We ran G0W0@ωB97X-D3(BJ)//ωB97X-D3(BJ) on gaseous ZrCl3(hfac) (name: trichloro(hexafluoroacetylacetonato)zirconium) (remark: not checked against measurements) and found that its vertical ionization energy from occupied level 25 (counted from the HOMO, degenerate levels as one) is 24.5 eV, its vertical ionization energy from occupied level 26 (counted from the HOMO, degenerate levels as one) is 24.6 eV, its vertical ionization energy from occupied level 27 (counted from the HOMO, degenerate levels as one) is 24.7 eV, its vertical ionization energy from occupied level 28 (counted from the HOMO, degenerate levels as one) is 25.0 eV, its vertical ionization energy from occupied level 29 (counted from the HOMO, degenerate levels as one) is 26.6 eV and its vertical ionization energy from occupied level 30 (counted from the HOMO, degenerate levels as one) is 33.8 eV.